First-principles data

At the GLLB-SC level, Ge3SiO8 [P2] (-1% biaxial strain in the (001) plane) shows an electron effective mass of 0.32 electron masses.
According to DFT (r2SCAN), Zn5SSe3Te [Imm2] has an electron effective mass of 0.14 electron masses.
At the PBE+rVV10L level, Pb2SnTiO6 [R3m] shows an electron effective mass of 0.95 electron masses.
According to PBE+D3, SiCO4 [C222_1] has an electron effective mass of 0.57 electron masses.
At the DFT (LDA) level, W3MoSe6Te2 [P3m1] (under biaxial strain of +1.5% in the (0001) plane, other dimensions fixed) shows an electron effective mass of 0.58 electron masses.
According to rSCAN, Ga3AlP4 [P3m1] has an electron effective mass of 0.30 electron masses.
According to PBE+D3(BJ), AsPSe3 [C2/m] (remark: doubtful: the gap is so narrow that the bands may be inverted) has an electron effective mass of 0.11 electron masses.
According to DFT-PBE, Cs2CuInBr6 [I4/mmm] has an electron effective mass of 1.03 electron masses.
According to DFT (r2SCAN), InAlO3 [R32] has an electron effective mass of 0.29 electron masses.
According to DFT-PBE, Y2O3 [P21/m] (+1.5% biaxial strain in the (010) plane) has an electron effective mass of 1.01 electron masses.
According to DFT (LDA), paraelectric LiNbO3 (pressurized to 6 GPa) has an electron effective mass of 0.59 electron masses.
At the DFT-PBE level, ScAlN2 [P3m1] (at 20 GPa) shows an electron effective mass of 0.51 electron masses.